{"compound": "AlN(0001), with three F for every four top Al atoms", "system": "P atom (bonded to 3 H, and to Al of the surface) of intact adsorbed PH3, coverage 1.00 per nm²", "method": "HSE06 ΔSCF on r2SCAN+rVV10 geometries", "remark": "its lab check passed, but had no case like this; the slab has an unscreened polarization field; the slab's own field lowers the top's lines by roughly 0.55 eV against the substrate's; a bond of the surface opens", "binding energy E_b of the phosphorus 2p3/2 level with respect to the vacuum level of the surface without adsorbates (calibrated to one measured line) [eV]": 137.29}